Calculated properties

1. Ca2CdTe3 (Immm, #71): mTASK CBM effective mass 0.71 m0
2. KTlCa2Br6 (R3), on the lattice of KTlPb2Br6: AM05 CBM effective mass 0.83 m0
3. MnZnF4 (Pnc2, #30): r2SCAN (remark: not the ground state) CBM effective mass 0.47 m0
4. carbon disulfide (R-3m, #166): OFR2 (remark: doubtful) CBM effective mass 1.50 m0